First-principles data

Formula & Case & Functional & Remark & Result \\
\hline
Si(111):H, one H on each top Si atom, after substituting F for 2.6 H per nm² & reaction H(surface) + HF(g) → F(surface) + H2(g), cell area 1.15 nm² & rev-vdW-DF2//r2SCAN+rVV10 & r2SCAN+rVV10 missed its lab check on metals & coverage-averaged reaction energy, 0 → this coverage -0.98 eV; mean ΔE$_{rxn}$ from 0.9 nm⁻² up to this coverage -0.97 eV \\
AlN(10-10), with one NH2 on each top Al and one H on each top N, after adsorbing 2.2 HCl per nm² & reaction HCl(g) → HCl(surface, split or whole), 0.93 nm² cell & rev-vdW-DF2//r2SCAN+rVV10 & not checked against measurements & coverage-averaged reaction energy, 0 → this coverage -1.57 eV; mean ΔE$_{rxn}$ from 1.1 nm⁻² up to this coverage -1.66 eV \\
SiO$_2$ (amorphous, OH-terminated, rearranged) with F substituted for OH at an areal density of 0.7 nm⁻² & reaction OH(surface) + HF(g) → F(surface) + H2O(g), cell area 1.45 nm² & rev-vdW-DF2//r2SCAN+rVV10 & not checked against measurements; one patch of a glass that a learned potential made & coverage-averaged reaction energy, 0 → this coverage -0.34 eV \\
initially unpassivated copper (110) surface with sulfur adsorbed to an areal density of 16.7 atoms/nm² & reaction 1/2 S2(g) → S(surface), cell area 0.72 nm² & r2SCAN+rVV10 & this method missed its lab check; a rebuilt layer, which a real surface needn't reach & coverage-averaged reaction energy, 0 → this coverage -1.74 eV; mean ΔE$_{rxn}$ from 11.2 nm⁻² up to this coverage -1.29 eV \\
4H-SiC(0001), with one H on each top Si atom, after replacing 3.1 H per nm² by F & reaction H(surface) + HF(g) → F(surface) + H2(g), cell area 0.98 nm² & rev-vdW-DF2//r2SCAN+rVV10 & r2SCAN+rVV10 missed its lab check on metals; on the hexagonally stacked one of this polytype's two terraces & coverage-averaged reaction energy, 0 → this coverage -1.28 eV; mean ΔE$_{rxn}$ from 1.0 nm⁻² up to this coverage -1.27 eV \\
2×1-reconstructed Si$_{0.5}$Ge$_{0.5}$(100) surface, one H per dimer atom, after 1.6 H per square nanometre are replaced by Br & reaction H(surface) + HBr(g) → Br(surface) + H2(g), cell area 1.23 nm² & r2SCAN+rVV10 & this method missed its lab check on metals; one random arrangement of the alloy & coverage-averaged reaction energy, 0 → this coverage -0.93 eV; mean ΔE$_{rxn}$ from 0.8 nm⁻² up to this coverage -0.93 eV \\
initially unpassivated aluminum (100) surface with chlorine adsorbed to an areal density of 12.6 atoms/nm² & reaction Cl(g) → Cl(surface), cell area 1.27 nm² & rev-vdW-DF2//r2SCAN+rVV10 & r2SCAN+rVV10 missed its lab check; a rebuilt layer, which a real surface needn't reach & coverage-averaged reaction energy, 0 → this coverage -3.64 eV \\
(111) surface of cubic bixbyite In$_2$O$_3$, initially clean, after substitution of 2 Br for each of 3.4 O atoms per nm² & reaction O(surface) + 2 HBr(g) → 2 Br(surface) + H2O(g), cell area 1.78 nm² & HSE06//r2SCAN+rVV10 & not checked against measurements; a rebuilt layer, which a real surface needn't reach & coverage-averaged reaction energy, 0 → this coverage -2.33 eV; mean ΔE$_{rxn}$ from 1.7 nm⁻² up to this coverage -1.61 eV \\
initially bare Ge(100), with buckled dimers (p(2×2)), after adsorbing 1.6 N per nm² & reaction N(g) → N(surface), 1.28 nm² cell & r2SCAN+rVV10 & this method missed its lab check on metals; a rebuilt layer, which a real surface needn't reach & coverage-averaged reaction energy, 0 → this coverage -4.60 eV \\
initially unpassivated ruthenium (0001) surface with oxygen adsorbed to an areal density of 11.9 atoms/nm² & reaction H2O(g) → O(surface) + H2(g), cell area 0.76 nm² & rev-vdW-DF2//r2SCAN+rVV10 & r2SCAN+rVV10 missed its lab check & coverage-averaged reaction energy, 0 → this coverage -0.15 eV \\
initially unpassivated iridium (111) surface with fluorine adsorbed to an areal density of 15.7 atoms/nm² & reaction HF(g) → F(surface) + 1/2 H2(g), cell area 0.76 nm² & r2SCAN+rVV10 & this method missed its lab check & coverage-averaged reaction energy, 0 → this coverage 0.19 eV \\
InGaZnO$_4$ (amorphous, OH-terminated, rearranged) with F substituted for OH at an areal density of 6.9 nm⁻² & reaction OH(surface) + 1/2 F2(g) → F(surface) + 1/2 O2(g) + 1/2 H2(g), cell area 1.16 nm² & r2SCAN+rVV10 & not checked against measurements; one patch of a glass that a learned potential made & coverage-averaged reaction energy, 0 → this coverage -0.47 eV \\
initially unpassivated molybdenum (110) surface with sulfur adsorbed to an areal density of 14.3 atoms/nm² & reaction 1/2 S2(g) → S(surface), cell area 0.84 nm² & rev-vdW-DF2//r2SCAN+rVV10 & r2SCAN+rVV10 missed its lab check; a rebuilt layer, which a real surface needn't reach & coverage-averaged reaction energy, 0 → this coverage -2.59 eV; mean ΔE$_{rxn}$ from 10.7 nm⁻² up to this coverage -1.05 eV \\
rearranged form of amorphous HfO2 with F, after adsorbing 3.3 HF per nm² & reaction HF(g) → HF(surface, split or whole), 1.20 nm² cell & HSE06//r2SCAN+rVV10 & not checked against measurements; a rebuilt layer, which a real surface needn't reach; one patch of a glass that a learned potential made & coverage-averaged reaction energy, 0 → this coverage -1.15 eV; mean ΔE$_{rxn}$ from 1.7 nm⁻² up to this coverage -1.23 eV \\
initially bare amorphous Al2O3, after adsorbing 14.4 HCl per nm² & reaction HCl(g) → HCl(surface, split or whole), 1.11 nm² cell & RPBE//r2SCAN+rVV10 & not checked against measurements; a rebuilt layer, which a real surface needn't reach; one patch of a glass that a learned potential made & coverage-averaged reaction energy, 0 → this coverage -0.43 eV; mean ΔE$_{rxn}$ from 9.9 nm⁻² up to this coverage 0.02 eV \\
single-layer MoS$_2$ with 8.6 adsorbed H atoms per nm² & reaction 1/2 H2(g) → H(surface), cell area 1.40 nm² & rev-vdW-DF2//r2SCAN+rVV10 & not checked against measurements; a rebuilt layer, which a real surface needn't reach & coverage-averaged reaction energy, 0 → this coverage 0.89 eV; mean ΔE$_{rxn}$ from 5.7 nm⁻² up to this coverage 0.01 eV \\
diamond (100) surface, initially bare with (2×1) symmetric dimers, with 2.0 × 10¹⁴ H atoms/cm² adsorbed & reaction H(g) → H(surface), cell area 1.01 nm² & HSE06//r2SCAN+rVV10 & r2SCAN+rVV10 missed its lab check on metals; r2SCAN+rVV10's magnetism here may be an artefact & coverage-averaged reaction energy, 0 → this coverage -4.40 eV \\
m-ZrO$_2$($\bar{1}$11), initially bare, θ(HCl) = 3.0 nm⁻² & reaction HCl(g) → HCl(surface, split or whole), cell area 1.33 nm² & HSE06//r2SCAN+rVV10 & not checked against measurements & coverage-averaged reaction energy, 0 → this coverage -1.60 eV; mean ΔE$_{rxn}$ from 1.5 nm⁻² up to this coverage -1.44 eV \\
β-Si$_3$N$_4$(0001) slab functionalized with F (6.0 nm⁻²) and NH (6.0 nm⁻²), with HF subsequently adsorbed at 1.3 nm⁻² & reaction HF(g) → HF(surface, split or whole), cell area 1.50 nm² & r2SCAN+rVV10 & not checked against measurements; a rebuilt layer, which a real surface needn't reach & coverage-averaged reaction energy, 0 → this coverage -0.95 eV; mean ΔE$_{rxn}$ from 0.7 nm⁻² up to this coverage -1.52 eV \\
hydroxylated wurtzite-structure ZnO(0001) with 5.6 bridging OH per nm², following replacement of 5.5 OH per nm² with Br & reaction OH(surface) + 1/2 Br2(g) → Br(surface) + 1/2 O2(g) + 1/2 H2(g), cell area 1.08 nm² & rev-vdW-DF2//r2SCAN+rVV10 & not checked against measurements; the polar slab has an unscreened field & coverage-averaged reaction energy, 0 → this coverage 0.89 eV \\
TiN(111), with a full layer of O in the places of the next N, after adsorbing 12.9 F per nm² & reaction 1/2 F2(g) → F(surface), cell area 0.93 nm² & rev-vdW-DF2//r2SCAN+rVV10 & not checked against measurements; a rebuilt layer, which a real surface needn't reach & coverage-averaged reaction energy, 0 → this coverage -3.39 eV; mean ΔE$_{rxn}$ from 9.7 nm⁻² up to this coverage -3.15 eV \\
initially bare InP(110), after adsorbing 5.4 F per nm² & reaction 1/2 F2(g) → F(surface), 1.47 nm² cell & r2SCAN+rVV10 & this method missed its lab check on metals; a rebuilt layer, which a real surface needn't reach & coverage-averaged reaction energy, 0 → this coverage -3.55 eV; mean ΔE$_{rxn}$ from 4.1 nm⁻² up to this coverage -3.69 eV \\
initially unpassivated tungsten (110) surface with hydrogen adsorbed to an areal density of 3.5 atoms/nm² & reaction H(g) → H(surface), cell area 0.85 nm² & RPBE//r2SCAN+rVV10 & r2SCAN+rVV10 missed its lab check & coverage-averaged reaction energy, 0 → this coverage -2.91 eV \\
originally unterminated anatase TiO$_2$(101) in which 3.4 oxygen atoms per nm² have each been exchanged for 2 bromine & reaction O(surface) + Br2(g) → 2 Br(surface) + 1/2 O2(g), cell area 1.16 nm² & HSE06//r2SCAN+rVV10 & not checked against measurements & coverage-averaged reaction energy, 0 → this coverage 1.03 eV \\